Calculated properties

| Crystal | Space group | Case | Functional | Result |
|---|---|---|---|---|
| tetragonal platinum monosulfide | - | (001)-plane biaxial strain: -4.5% | PBE | strain energy 38.00 meV/atom; average in-plane stress (σ_xx + σ_yy)/2 (tensile > 0) -7.108 GPa |
| GaAlP2 | P3m1 | +2% biaxial strain in the (0001) plane, other dimensions held | rev-vdW-DF2 | strain energy 9.891 meV/atom; average in-plane stress (σ_xx + σ_yy)/2 (tensile > 0) 3.772 GPa |
| alpha-tin | #227 | (001)-plane biaxial strain: +3% | GFN1-xTB (tight binding) | strain energy 10.75 meV/atom; average in-plane stress (σ_xx + σ_yy)/2 (tensile > 0) 1.666 GPa |
| B11 ZrAg | P4/nmm | +1.2% uniaxial strain along [110] | MEAM (force field) | strain energy 1.159 meV/atom; uniaxial stress σ (positive in tension) 1.541 GPa |
| kotulskite (palladium monotelluride) | #194 | -3.6% [0001] uniaxial strain, lateral dimensions fixed | PET-OMat-S (machine-learned potential) | strain energy 12.70 meV/atom; uniaxial stress σ (positive in tension) -5.444 GPa |
| orthorhombic silicon disulfide | - | (100)-plane biaxial strain: -2.4% | LDA | strain energy 7.016 meV/atom; average in-plane stress (σ_xx + σ_yy)/2 (tensile > 0) -2.142 GPa |
| wurtzite indium(III) nitride | #186 | (0001)-plane biaxial strain: +2.4% | TPSS | strain energy 11.83 meV/atom; average in-plane stress (σ_xx + σ_yy)/2 (tensile > 0) 5.119 GPa |
| AlB2-type yttrium diboride | - | -3.6% biaxial (0001) strain at constant perpendicular cell length | MACE-MPA-0 (machine-learned potential) | strain energy 42.84 meV/atom; average in-plane stress (σ_xx + σ_yy)/2 (tensile > 0) -16.81 GPa |